Simulation summary

1. PaIn$_{2}$F$_{7}$ in C2/c: r2SCAN mean atomic volume 16.8 Å³ per atom
2. AlV2O5 in Fdd2: r2SCAN+U net spin moment 0.00 μ_B/atom